According to DFT-HSE06, substitutional W at the In site with added H near the interface between amorphous Al2O3 and bixbyite In2O3(001) (0.9 Å deep in bixbyite-phase In2O3, relative to interface 1) (remark: one site in one model; the passivant doesn't stay bonded at the defect; its depth differs with its charge; this method missed its lab check) has an isotropic W-183 hyperfine coupling of the atom with the most spin (charge state +3) of -128.8 MHz.